Simulation summary

Crystal  Space group  Case  Method  Result  expt.
Ba2CrNbO6  P63/mmc  temperature: 300  DFT (PBEsol)  share of the heat-carrying phonons' scattering that is by four-phonon collisions at 300 K by the Boltzmann equation in PBEsol 4.5 %; free path beyond which half of the heat is carried at 300 K by the Boltzmann equation in PBEsol 73.1 nm  -
Mg2Zr5O12  P-1  -  HSE06 hybrid DFT  computed band gap 5.71 eV  -
rock-salt scandium mononitride  Fm-3m  -  GW (G0W0 from r2SCAN)  computed band gap 1.09 eV  band gap = 0.9 eV
Cu2MgSiSe2S2  C2  -  HSE06 hybrid DFT  lattice thermal conductivity along a at 300 K by the Boltzmann equation in HSE06 4.21 W/(m K); lattice thermal conductivity along b at 300 K by the Boltzmann equation in HSE06 4.16 W/(m K); lattice thermal conductivity along c at 300 K by the Boltzmann equation in HSE06 4.42 W/(m K); free path beyond which half of the heat is carried at 300 K by the Boltzmann equation in HSE06 120.2 nm; mean lattice thermal conductivity with one isotope of each element at 300 K by the Boltzmann equation in HSE06 4.22 W/(m K); share of the heat-carrying phonons' scattering that is by four-phonon collisions at 300 K by the Boltzmann equation in HSE06 12.3 %  -